Calculated properties

[LAK ΔSCF on r2SCAN geometries] In2O3 in the amorphous state, O atom (neighbours In at 2.13 Å (which has 6 O), In at 2.15 Å (5 O), In at 2.18 Å (6 O), In at 2.43 Å (5 O); 3.04 Å from the defect) at an O vacancy (charge +2; the missing O was bonded to 3 In; nearest metals In at 2.1 Å, In at 2.5 Å, In at 3.3 Å, In at 3.4 Å and In at 3.5 Å) (remark: not checked against measurements; a learned potential made the glass; includes a lasting rearrangement of the glass; without the cell's charged background, about 0.2 eV higher per unit of positive charge): O 1s core-level binding energy shift relative to the O average in the defect-free film = 0.35 eV
[r2SCAN+rVV10] BSG dielectric containing four boron atoms per 15 silicon atoms (represented by Si30B8O72), one H2 molecule, static, min.-energy site, 1 cell, d(center–nearest atom) = 2.95 Å in pristine glass, min. contact d(H···O) = 2.78 Å (remark: the glass is a bond-switching model): atoms-in-molecules (AIM) net molecular charge = 0.00 e, bond length of the molecule = 0.746 angstrom, largest shift in position of a host atom = 0.11 angstrom, strain energy stored in the glass = -0.01 eV
[LAK on r2SCAN geometries] Si:B (Fd-3m, [B] = 3.9×10²⁰ cm⁻³, 0.781% of Si sites), periodic neutral impurities, r2SCAN lattice of the undoped host, spin-orbit coupling neglected (remark: not checked against measurements): E_V − E_F (undoped host with the same number of holes in jellium) = 0.163 eV
[HSE06 on r2SCAN+rVV10 geometries] orthorhombic antipolar Hf0.5Zr0.5O2 (space group No. 61, Pbca) containing gadolinium on 6.25% of its cation sites and charge-balancing oxygen vacancies on 1.56% of its O sites, film constrained in plane to the (111) net of the polar phase, biaxially strained by -3%, own lowest-energy orientation, alloy modeled by one Hf15Zr15Gd2O63 SQS (remark: not checked against measurements; 4f levels left out): energy of the highest filled state with respect to the polar Pca2_1 film's, with the anions as the alignment reference = -0.08 eV, CBM relative to the polar Pca21 film's CBM, anion-aligned = -0.09 eV
[PBEsol on r2SCAN+rVV10 geometries] isolated slab of 5 cation layers cleaved from bulk α-Al2O3 (corundum, R-3c) along the (11-20) plane, Miller indices referred to a 4.8 × 4.8 × 13.0 Å cell, clean surface (remark: not checked against measurements): surface energy (mean of both faces) = 2.15 J m-2, energy relative to the bulk α (corundum, R-3c) phase = 478.2 meV per cation, absolute vacuum-level difference between the two surfaces = 0.00 eV
[transition-state theory on rev-vdW-DF2//r2SCAN+rVV10] α-cristobalite SiO2(101) with 4.9 single silanols per nm², reaction Hf-O-H* + SiCl4 → Hf-O-SiCl3* + HCl (next cycle's ligand exchange; following O-H* + HfCl4 → O-HfCl3* + HCl and then O-HfCl3* + H2O → O-HfCl2(OH)* + HCl and then O-HfCl2(OH)* + H2O → O-HfCl(OH)2* + HCl and then O-HfCl(OH)2* + H2O → O-Hf(OH)3* + HCl; the grafted Hf is bonded to one O and one OH of the surface), 1.63 nm² cell (remark: r2SCAN+rVV10 missed its lab check on barriers): log k (base 10, s⁻¹) relative to an intermediate as the starting state, T = 300 °C = 5.3, log k (base 10, s⁻¹) relative to an intermediate as the starting state, T = 400 °C = 6.3
[ωB97M-V without VV10//ωB97X-D3(BJ)] gaseous TiF4(PMe3), name: tetrafluoro(trimethylphosphine)titanium: net dipole moment = 6.22 D
[optB88-vdW//r2SCAN+rVV10] clean Mo(110), MoCl5 adsorbed on a full inhibitor layer of imidazole (bound by imidazole → C3H3N2* + ½ H2; 5.9 per nm²), less one molecule per cell,, cell footprint 1.54 nm² (remark: not checked against measurements; the adsorbed precursor is ionized, so this holds only at about one per cell): molecular adsorption energy, E(surface + molecule) − E(surface) − E(molecule) = -3.79 eV
[PBEsol ΔSCF on HSE06 geometries] Al2O3 on Ga-terminated GaAs(001), mean line of the regular As atoms inside the GaAs in a stack (remark: one small model of the interface): As 3d core-level shift vs. AsH3 gas (solid BE from the GaAs VBM, gas BE from the vacuum level) = -7.91 eV
[DFT-r2SCAN] amorphous In-Ga-Zn oxide (In:Ga:Zn = 2:3:1), In atom (bonded to 6 O at 2.05 to 2.27 Å), defect-free, quenched sample 2 (remark: such values missed their lab check, which had only other elements; a learned potential made the glass): quadrupole coupling constant C_Q of ¹¹⁵In = 219 MHz, η_Q = 0.48
[r2SCAN+rVV10] Si(100)-(2×1), with one H on each dimer atom, O atom (in C5H9O2; bonded to H and C; donating an H bond to O) of reacted acetylacetone (enol) (turned into C5H9O2 (with H from the slab, on Si)), coverage 0.85 per nm² (remark: other products may be lower): O-H bond distance = 0.97 angstrom, O-C bond distance = 1.36 angstrom, H···O distance as donor D in D–H···O = 1.82 angstrom, perpendicular height above the outermost heavy atom of the adsorbate-free substrate = 3.5 angstrom
[ωB97M-V/C-PCM//B3LYP-D4] Si-Si bond oxidation in an aqueous medium with ClO⁻ as the oxidant (silicon represented by a Si(SiH3)2(OH)-SiH3 cluster), 3 additional explicit water molecules, 1 M etchant, stepwise oxidation (remark: this method missed its lab check; the change with temperature is unreliable): log10 of the Eyring rate constant per bond (s⁻¹) at 80 °C and 1 M etchant = 5.3